Calculations on the first transition state in the aqueous cleavage of the P-O bond of PO(OH)2-OPO(OH)2 (a cluster model of phosphosilicate glass) by F⁻ (3 further explicit waters, etchant at 1 mol/L, associative path; at this point: P-F forms and H transfer) with ωB97M-V/SMD//B3LYP-D4 yield a P-O Wiberg bond order (bond to the leaving group) of 0.58, an intrinsic atomic orbital charge on the central P of 2.23 e, an intrinsic atomic orbital charge on the leaving O of -0.96 e and a P-F Wiberg bond order (forming bond) of 0.29.

With ωB97M-V/SMD//B3LYP-D4, we obtain for aqueous-phase PH(O)(OCH<sub>2</sub>CH<sub>3</sub>)-OCH<sub>2</sub>CH<sub>3</sub> (prior to attack on the bond marked by the dash) a P-O Wiberg bond order (bond to the leaving group) of 0.76, an intrinsic atomic orbital charge on the central P of 1.97 e, an intrinsic atomic orbital charge on the leaving O of -0.73 e, a HOMO energy of -11.055 eV and a LUMO energy (may be a diffuse state) of 1.155 eV.

Calculations on the second transition state in the aqueous cleavage of the P-O bond of PH(O)(OCH2CH3)-OCH2CH3 by OH⁻ (3 further explicit waters, etchant at 1 mol/L, associative path; at this point: P-O breaks and 2 H transfers) with ωB97M-V/SMD//B3LYP-D4 yield a P-O Wiberg bond order (bond to the leaving group) of 0.27, an intrinsic atomic orbital charge on the central P of 1.92 e and an intrinsic atomic orbital charge on the leaving O of -0.72 e.

Calculations on the transition state in the aqueous cleavage of the P-O bond of PO(OH)2-OPO(OH)2 (a cluster model of phosphosilicate glass) by water (3 further explicit waters, in pure water, direct path with no adduct; at this point: P-O forms, P-O breaks and 3 H transfers) with ωB97M-V/SMD//B3LYP-D4 yield a P-O Wiberg bond order (bond to the leaving group) of 0.45, an intrinsic atomic orbital charge on the central P of 2.20 e, an intrinsic atomic orbital charge on the leaving O of -0.99 e and a P-O Wiberg bond order (forming bond) of 0.50.

Calculations on the first intermediate in the aqueous cleavage of the P-O bond of PO(OH)2-OPO(OH)2 (a cluster model of phosphosilicate glass) by HF2⁻ (3 further explicit waters, etchant at 1 mol/L, associative path; at this point: adduct) with ωB97M-V/SMD//B3LYP-D4 yield a P-O Wiberg bond order (bond to the leaving group) of 0.47, an intrinsic atomic orbital charge on the central P of 2.24 e, an intrinsic atomic orbital charge on the leaving O of -0.98 e and a P-F Wiberg bond order (new bond) of 0.49.